Calculated properties

Formula, Space group, Case, Theory, Remark, Conduction-band effective mass [m₀]
Cs2CaZn2Se3S, Cm, -, rev-vdW-DF2, -, 0.23
KAsO3, R-3, -, TM, -, 0.46
La2CdPbO4Br2, Amm2, -, SG4, -, 0.94
La2LuAlS6, R3, -, optB88-vdW, -, 0.77
Mg2CdZnSe2S2, C2, -, DFT-PBEsol, -, 0.17
Rb2YScSe4, P2/m, -, MS2, doubtful, 0.65
Al7GaC2O8, Cm, -, DFT-r2SCAN, -, 0.39
Na2Mg2SbP, P4/nmm, superlattice period 2 + 2, LAK, -, 0.46